Calculated properties

trigonal Hf6BGe2 (P31m)
functional: HSE
density of states within about 0.4 eV of the Fermi level: 0.413 states/eV per atom

tetragonal MoRh3Al2 (P4/mmm), Ni dopant on a Rh site (Ni_{Rh}) (13-fold site), 1 in 12
functional: GGA-PBEsol
density of states within about 0.4 eV of the Fermi level: 0.442 states/eV per atom

hexagonal Ta2Mn3Si (P63/mmc)
functional: GGA-PBEsol
bulk modulus: 256 GPa

trigonal HfTa2Nb3C6 (P3m1), N dopant on a C site (N_{C}) (site 5 of 6), 1 in 24
functional: HSE
density of states within about 0.4 eV of the Fermi level: 0.252 states/eV per atom

MgIn5Se8 (I-4m2), neutral In vacancy (4-fold site), 28-atom cell
functional: GGA-PBEsol
density of states within about 0.4 eV of the Fermi level: 0.549 states/eV per atom

hexagonal Ba2SrAu6 (P6/mmm)
functional: GGA-PBEsol
formation energy: -0.67 eV per atom

monoclinic RhPd3Ge4 (Pm), neutral Rh vacancy (V_{Rh}), 32-atom cell, from the pure elements
functional: HSE
remark: doubtful: it includes the strain energy of another functional's geometry
formation energy: 2.38 eV

tetragonal ordered Ba0.5Ca0.5TaO3 (P4/mmm), neutral Ca vacancy (V_{Ca}), 40-atom cell
functional: r2SCAN+D3(BJ)+SOC
density of states within about 0.4 eV of the Fermi level: 0.218 states/eV per atom

IrRh2In3 (Cmmm)
functional: PET-OMat-S (machine-learned potential)
remark: without LO-TO splitting
highest zone-center phonon: 185 cm⁻¹

orthorhombic TaNbWSi6 (1 0 0) (Fmm2), 9.2 Å film
functional: HSE
work function: 4.04 eV

tetragonal TiTa4Mo5 (1 1 0) (P4/mmm), 4.5 Å film
functional: HSE
remark: doubtful: it includes the strain energy of another functional's geometry
surface energy: 2.92 J/m²

rhombohedral FeCo2NiSe6 (R3), Pt dopant on a Co site (Pt_{Co}) (site 2 of 2), 1 in 6
functional: LDA
remark: doubtful: it includes the strain energy of another functional's geometry
substitution energy: 0.37 eV

TiAu2 (I4/mmm), Sc substituting for Au, 1 in 18
functional: r²SCAN
substitution energy: 0.51 eV

CaCuBi (P-62m), (10-10) surface, 12.4 Å film
functional: HISS
remark: doubtful: it includes the strain energy of another functional's geometry
surface energy: 0.71 J/m²

cubic Ta4InSe4S4 (0 0 1) (F-43m), 10.4 Å film
functional: HSE
theoretical band gap: 0.00 eV

rhombohedral RaB2SnO6 (R-3), Pb dopant on a Sn site (Pb_{Sn}), 1 in 7
functional: GGA-PBEsol
remark: doubtful: the cell isn't fully relaxed
substitution energy: 2.75 eV